Simulation summary

Ba2PO4I (#14) by r2SCAN => distance to the convex hull 0.0 meV per atom, crystal binding energy relative to isolated atoms 5.49 eV atom⁻¹, density 4.55 g cm⁻³, E_form (SOC) -2.978 eV atom⁻¹
orthorhombic vanadium(IV) oxide sulfate by r²SCAN+U shifted to the HSE06 gap => direct absorption onset at α = 1 μm⁻¹ 4.92 eV, calculated E_onset − E_g 1.54 eV, direct absorption onset at α = 10 μm⁻¹ 5.13 eV, direct absorption coefficient at 589 nm 0.00 per μm, ideal solar cell efficiency η (thickness L = 0.5 μm, direct absorption) 0.4 %
CaSc2In3 (P4/mmm) by r2SCAN => nearest-neighbour Sc–In distance 3.08 Å, nearest-neighbour Ca–In distance 3.30 Å
AlPt12Sc3 (#123) by r2SCAN => optical reflectivity R at 450 nm 63 %, optical reflectivity R at 550 nm 59 %, optical reflectivity R at 633 nm 54 %, optical reflectivity R at 650 nm 53 %
LaAgRbCl5 (#15) by r²SCAN+rVV10 => distance to the convex hull 104 meV per atom, crystal binding energy relative to isolated atoms 3.94 eV atom⁻¹, density 3.31 g cm⁻³
Cs2CuCl4 (cesium tetrachlorocuprate) (#62) by r²SCAN+U+rVV10 => mean Bader charge on cesium atoms 0.88 e, mean Bader charge on copper atoms 0.96 e, mean Bader charge on chlorine atoms -0.68 e
SnCe3Tl3S8 (#166) by r²SCAN+rVV10 => magnetization M 0.06 μ_B/atom
BiAlAu5 (#123) by r2SCAN => CIELAB lightness L* 89, a* coordinate in CIELAB color space 2, CIELAB b* (+ yellow, − blue) 8, CIELAB chroma 8